compound; symmetry; method; volume [Å³ per atom]
KCd(OCN)3; Pnma; DFT (r2SCAN); 15.4
monoclinic Li₃CePu₂Se₆; C2/m; DFT (r2SCAN); 24.8
RuAu3Zn6; P21/m; DFT (r2SCAN); 14.9
triclinic C₁₆H₁₀CuF₆N₂O₂; P1̄; r2SCAN+rVV10; 9.9